First-principles data

(210)-oriented Mg<sub>2</sub>Rh<sub>5</sub>GeB<sub>2</sub> surface (P4/mbm), Mg-terminated, with RhGe (out of Rh<sub>3</sub>Ge) and Mg beneath by r2SCAN → work function 4.41 eV
(110)-oriented TbCr<sub>4</sub>Al<sub>8</sub> surface (I4/mmm), terminated by half a plane of Cr, with 2 Al beneath by r2SCAN → work function 4.28 eV
(0001)-oriented TiNbC surface (P3m1), Ti-terminated, with C beneath by r2SCAN → work function 3.79 eV
La2Bi (I4/mmm), (101) surface, ending in La over La and La by r2SCAN+rVV10 → work function 2.97 eV
FeSnRuO6 (P42nm), (001) surface, ending in half a plane of SnO2 over RuO2 by r2SCAN → work function 5.53 eV
(021)-oriented ScCo<sub>6</sub>Al<sub>5</sub> surface (Cmmm), Sc-terminated, with Co beneath by r2SCAN → work function 3.23 eV
Ba3Ru2O7 (I4/mmm), (101) surface, ending in half a plane of Ba over O, Ba and O by r2SCAN → work function 2.37 eV
(10-11)-oriented CaZn<sub>5</sub> surface (P6/mmm), terminated by half a plane of Zn, with Zn and Zn beneath by r2SCAN → work function 4.22 eV
Ba3SnP3 (P21/c), (010) surface, ending in Sn over P by r2SCAN+rVV10 → work function 3.41 eV
(101)-oriented Ni<sub>3</sub>Pt surface (I4/mmm), Ni-terminated, with Ni and Pt beneath by r2SCAN → work function 4.28 eV
(01-12)-oriented Zr<sub>3</sub>NbC<sub>4</sub> surface (R-3m), terminated by half a plane of C, with half a plane of Zr, half a plane of C and ZrNb beneath by r2SCAN → work function 4.36 eV
(011)-oriented TaNb<sub>2</sub>B<sub>4</sub> surface (Immm), B-terminated, with B and B beneath by r2SCAN → work function 5.44 eV
YCo4B4 (P42/nmc), (100) surface, ending in B over half a plane of Co and YCo2B2 by r2SCAN → work function 4.43 eV
D03 Ta3W (Fm-3m), (111) surface, ending in Ta over Ta and W by r2SCAN → work function 3.78 eV
(100)-oriented Y<sub>4</sub>PtS<sub>2</sub> surface (Cmcm), Y<sub>4</sub>PtS<sub>2</sub>-terminated, with Y<sub>4</sub>PtS<sub>2</sub> beneath by r2SCAN → work function 3.14 eV
(110)-oriented rock-salt LaTe surface (Fm-3m), LaTe-terminated, with LaTe beneath by r2SCAN+rVV10 → work function 2.74 eV
(0001)-oriented Fe<sub>5</sub>Co surface (P-3m1), Fe-terminated, with Fe and Fe beneath by r2SCAN → work function 3.73 eV
(0001)-oriented BaPt<sub>3</sub>Au<sub>2</sub> surface (P6/mmm), BaAu<sub>2</sub>-terminated, with 3 Pt beneath by r2SCAN → work function 4.12 eV
MgNb2S4 (Pnnm), (010) surface, ending in half a plane of Mg over 2 S by r2SCAN → work function 2.48 eV
Ba3Si4P6 (P21/m), (011) surface, ending in 2 Ba over Si by r2SCAN → work function 3.42 eV
(10-11)-oriented Ni<sub>3</sub>Cu surface (P-6m2), Ni-terminated, with Ni and Cu beneath by r2SCAN → work function 4.67 eV
Ir2Si (Pnma), (101) surface, ending in Ir over Si by r2SCAN → work function 5.03 eV
(001)-oriented La<sub>14</sub>MgIn surface (P4/mmm), terminated by 4 La, with 4 La and 4 La beneath by r2SCAN → work function 2.83 eV
(101)-oriented SrPtGe<sub>3</sub> surface (I4mm), Sr-terminated, with Ge beneath by r2SCAN → work function 2.04 eV
(311)-oriented spinel Ni<sub>3</sub>O<sub>4</sub> surface, terminated by 2 O (out of 3 O), with O beneath by r2SCAN → work function 5.27 eV
(100)-oriented YCr<sub>2</sub>Al<sub>20</sub> surface (Fd-3m), terminated by 2 Al, with 4 Al (out of YAl<sub>4</sub>) and 2 Al beneath by r2SCAN → work function 4.45 eV
LaIrGe2 (Cmcm), (001) surface, ending in LaIrGe2 over LaIrGe2 by r2SCAN → work function 3.93 eV
Ca4MgAu (F-43m), (110) surface, ending in Ca6Mg2Au2 over Mg by r2SCAN → work function 2.79 eV
(210)-oriented Y<sub>4</sub>ON<sub>3</sub> surface (Pm-3m), Y<sub>2</sub>N<sub>2</sub>-terminated, with Y<sub>2</sub>ON beneath by r2SCAN → work function 1.87 eV
(001)-oriented CaCoSi surface (P4/nmm), Ca-terminated, with Si beneath by r2SCAN+rVV10 → work function 2.78 eV
(11-20)-oriented Ni<sub>3</sub>(O<sub>2</sub>)<sub>4</sub> surface (R-3), O-terminated, with NiO<sub>2</sub> beneath by r2SCAN → work function 5.25 eV
Li2Nd2Si3 (Cmcm), (010) surface, ending in 2 Li over Si by r2SCAN → work function 3.21 eV